Simulation summary

With DFT-r2SCAN, we obtain for a-AlZrOxNy (Al:Zr = 89:11, O:N = 80:20) (remark: a learned potential made the glass) a static dielectric constant of 10.5.
With DFT-r2SCAN, we obtain for amorphous Al75Mg19La6 oxide (remark: a learned potential made the glass) a static dielectric constant of 9.51.
With DFT-r2SCAN, we obtain for a-Nb₀.₅₄Hf₀.₄₆O₂.₂₇ (remark: a learned potential made the glass) a static dielectric constant of 20.8.
Calculations on amorphous As16Se84 with DFT-r2SCAN (remark: a learned potential made the glass) yield a static dielectric constant of 9.76.
Calculations on a-Si₀.₈Zn₀.₂O₁.₈ with DFT-r2SCAN (remark: a learned potential made the glass) yield a static dielectric constant of 4.96.
With DFT-r2SCAN, we obtain for amorphous Zr93Ti7 oxide (remark: a learned potential made the glass) a static dielectric constant of 25.7.
With DFT-r2SCAN, we obtain for a-Zr₀.₃₆La₀.₂₆Si₀.₂₆Hf₀.₁₂O₁.₈₇ (remark: a learned potential made the glass) a static dielectric constant of 18.4.
Calculations on amorphous Zr52La30Ti18 oxide with DFT-r2SCAN (remark: a learned potential made the glass) yield a static dielectric constant of 23.3.
Calculations on a-AlBSiOxNy (Al:B:Si = 56:37:7, O:N = 52:48) with DFT-r2SCAN (remark: a learned potential made the glass) yield a static dielectric constant of 8.06.
Calculations on a-LaMgOxNy (La:Mg = 75:25, O:N = 87:13) with DFT-r2SCAN (remark: a learned potential made the glass) yield a static dielectric constant of 25.2.
With DFT-r2SCAN, we obtain for a-SiCaOxNy (Si:Ca = 66:34, O:N = 83:17) (remark: a learned potential made the glass) a static dielectric constant of 8.54.
Calculations on a-Si₀.₆₂C₀.₃₈ (2.505 g/cc) with DFT-r2SCAN (remark: a learned potential made the glass) yield a static dielectric constant of 15.8.
With DFT-r2SCAN, we obtain for a-In₀.₄₉Sn₀.₃₇Si₀.₁₄O₁.₇₅₅ (remark: a learned potential made the glass) a static dielectric constant of 13.5.
Calculations on a-Si₀.₅₅Y₀.₃₆Mg₀.₀₉O₁.₇₃ with DFT-r2SCAN (remark: a learned potential made the glass) yield a static dielectric constant of 8.95.
With DFT-r2SCAN, we obtain for a-Nb₀.₄₇Ge₀.₄Ti₀.₁₃O₂.₂₃₅ (remark: a learned potential made the glass) a static dielectric constant of 14.1.
Calculations on a-Al₀.₆₁Zr₀.₃₂Si₀.₀₇O₁.₆₉₅ with DFT-r2SCAN (remark: a learned potential made the glass) yield a static dielectric constant of 11.9.